Computed values

1. SnTi3O8 (space group R-3): HSE06 (remark: doubtful: it includes the strain energy of another functional's geometry) mixing enthalpy with respect to Pa-3 SnO2 and Pa-3 TiO2 4.470 meV/atom
2. GeSc2SeTe3, neutral V_Se in a sheet, 28 atoms per supercell, pure elements as reference: GGA-PBEsol E_f 1.3 eV